Calculated properties

Bi1 Cu1 Sr1 (P6_3/mmc); r2SCAN meta-GGA; volume 27.7 Å³/atom
Co1 Ga2 Ru1 (P4/mmm), at the lattice parameters of RuPtGa2; r2SCAN meta-GGA; net magnetic moment 0.14 μB/atom
Al1 N1 Nb2 (P6_3/mmc); DFT (PBEsol); formation energy -0.83 eV/atom
Hf3TaC (Pm-3m); DFT (PBEsol); bulk modulus 168 GPa
Ir1 Pt3 Rh4 (R-3m); DFT (PBEsol); volume 14.1 Å³/atom
Mo1 S4 Se2 Ti2 (P-6m2); HSE06+D3(BJ) (remark: without LO-TO splitting); highest zone-center phonon frequency 448 cm-1
Hf2 N2 Sc1 (Immm); DFT (PBEsol); longitudinal speed of sound in a polycrystal 5.654 km/s; transverse speed of sound in a polycrystal 3.326 km/s; elastic Debye temperature 458.1 K
ordered K0.5Na0.5Se3At (R3); r2SCAN meta-GGA; calculated band gap 1.31 eV